Computed values

| formula | symmetry | functional | compression modulus [GPa] |
|---|---|---|---|
| InSc<sub>5</sub>N<sub>6</sub> | P4/mmm | r2SCAN | 202 |
| Al<sub>4</sub>P<sub>2</sub>AsSb | Cm | PET-OMAD-S (machine-learned potential) | 69 |
| SbMnO3 | P63/mmc | SevenNet-l3i5 (machine-learned potential) | 136 |
| In3GaP4 | P-43m | AM05 | 68 |
| CsKMgSe2 | P-4m2 | PBEsol | 25 |
| WLi<sub>4</sub>O<sub>4</sub> | I4/m | PET-OMat-S (machine-learned potential) | 77 |
| NiCoFe<sub>2</sub> | R3m | EAM (force field) | 140 |
| Al<sub>2</sub>GaInSb<sub>4</sub> | Amm2 | PET-MAD-S 1.6 (machine-learned potential) | 47 |